ωB97M-V//r²SCAN+rVV10 run on amorphous Si₃N₄ bearing 4.3 fluorine atoms and 4.3 NH groups per square nanometer, reaction N-H* + Hf(NEtMe)4 → N-Hf(NEtMe)3* + HNEtMe (Hf(NEtMe)4 = tetrakis(ethylmethylamido)hafnium), 1.16 nm² cell (remark: not checked against measurements; its edge-sharing tetrahedra may be unusually reactive; one patch of a glass that a learned potential made; the slab has a lower form) finished: reaction energy with the products still adsorbed, referenced to the separated reactants = -1.80 eV, overall energy change of reaction from isolated reactants to isolated products = -1.12 eV, energy of desorption of the volatile product = 0.68 eV